Calculated properties

A neutral Nb vacancy (6-fold site) in Nb2S3Te (P3m1) (24-atom cell, from the pure elements) was studied in PBE+D3(BJ), where its formation enthalpy equals 5.90 eV.
the hafnium tin carbide HfSn5C6 (P31m) was studied in SCAN (remark: doubtful: it includes the strain energy of another functional's geometry), where its ΔEf equals 0.59 eV/atom.